DFT results

monoclinic BiK₂CsCl₆ in C2/c, monoclinic; r²SCAN+rVV10; electron effective mass m*: 1.80 m_0